Simulation summary

Formula  Space group  Case  Functional  Length of the most stretched Ge–Ge bond at 17.5% shear strain [Å]  Length of the most stretched Ge–Ge bond at 21% shear strain [Å]  Length of the most stretched Ge–Ge bond at 24.5% shear strain [Å]  Length of the most stretched Ge–Ge bond at 28% shear strain [Å]  Length of the most stretched Ge–Ge bond at 31.5% shear strain [Å]  Length of the most stretched Ge–Ge bond at 35% shear strain [Å]
Ge  Fd-3m  in shear on (110) along [1-10], other stresses relaxed  r2SCAN  2.477  2.482  2.489  2.496  2.503  2.510